Hg7S2Se2Te3 [C2/m] / DFT-r2SCAN / atomic volume 25.0 Å3/atom
emplectite (CuBiS2), at 1.5 GPa / DFT-PBEsol (remark: without LO-TO splitting) / highest Γ-point phonon frequency 337 cm⁻¹
YMn2Ge2 [I4/mmm] / DFT-PBEsol / atomic volume 16.1 Å3/atom
CuAg3 [Pm-3m] / DFT-PBEsol / incompressibility 128 GPa
NiC2N2SeS [Cm], +3% uniaxial strain along [010], other dimensions held / r²SCAN+rVV10 / highest spin moment of any atom 1.472 μ_B / E(ε) − E(0) 2.220 meV atom⁻¹ / longitudinal stress in uniaxial tension (+) or compression (−) 1.387 GPa
VNb4N5 [P-6m2] / DFT-HSE06 (remark: without LO-TO splitting) / highest Γ-point phonon frequency 663 cm⁻¹
HfScAu8Zn2 [P-1], at 4.5 GPa / vdW-DF-cx / calculated E_g 0.00 eV
RbHI2 [C2/c] / r²SCAN+rVV10 / average nearest-neighbor distance at the 2-coordinate Rb site 3.180 angstrom